DFT results

CaLa5S8 (I-4, No. 82) by r²SCAN => calculated electronic band gap 0.0 eV